HfZrO4 in Pc, Au on Hf's site, net spin 1 μB at charge -4 and 0 μB at charge -5, in a metastable form at charge -4
functional: DD-r²SCAN
remark: one charge is never the lowest (negative U); it has rearranged away from the named sites; an unsure charge correction; the host also self-traps holes; such values missed their lab check
spectral width of the emission at T = 0 K (h⁺ capture, initial q = -5): 0.46 eV

beta-Si₃N₄, oxygen–oxygen complex (Oᵢ–Oᵢ), net spin 0 μB at charge 0 and 1 μB at charge -1, in a metastable form at charge -1
functional: r2SCAN
remark: a lower electronic state was found; such values missed their lab check
emission linewidth at 0 K for electron capture by the 0 charge state: 0.53 eV